crystal	case	method	result
polar Pca2₁ phase of Hf0.5Zr0.5O2 with 6.25 cat.% Ti	(111) film at +3% biaxial strain, one quasi-random Hf15Zr15Ti2O64 cell	r2SCAN+rVV10	mean BEC of Ti 5.32 e; mean BEC of Hf 5.29 e; mean BEC of Zr 5.34 e; mean BEC of O -2.66 e
Ti-doped t-ZrO2 (P42/nmc, 6.25% Ti on cation sites)	clamped to the polar phase's (111) plane at +1% biaxial strain, in its own lowest orientation, one quasi-random Zr30Ti2O64 cell	r2SCAN+rVV10	mean BEC of Ti 5.23 e; mean BEC of Zr 5.44 e; mean BEC of O -2.71 e
monoclinic HfO2, space group P21/c, with Ti substituted on 25% of the cation sublattice	stress-free, one quasi-random Hf24Ti8O64 cell	r2SCAN+rVV10	mean BEC of Ti 5.10 e; mean BEC of Hf 5.25 e; mean BEC of O -2.61 e
polar Pca2₁ phase of HfO2 with 6.25 cat.% Ti	(001) film at 0% biaxial strain, one quasi-random Hf30Ti2O64 cell	r2SCAN+rVV10	mean BEC of Ti 5.19 e; mean BEC of Hf 5.23 e; mean BEC of O -2.61 e